Calculated properties

According to r²SCAN+rVV10, a surface Ti atom (bonded to 5 O, and to O of the adsorbate; 0.7 Å below the adsorbate-free surface's top heavy atom; one of 2 alike) beside reacted hexafluoroacetylacetone (enol) (split into C5HF6O2 (on Ti) and H (on O)) on clean anatase TiO2(101) surface (adsorbate coverage of 0.86 per nm²) (remark: other products may be lower) has a shortest Ti–O bond of 1.83 Å, a longest Ti–O bond length of 2.07 Å and a titanium–oxygen bond distance to the adsorbate of 2.06 Å.